Simulation summary

According to r2SCANh, CuAsF5 (space group C2/c, #15) (remark: not the ground state; doubtful) has a computed largest energy gap near the Fermi level of 3.329 eV.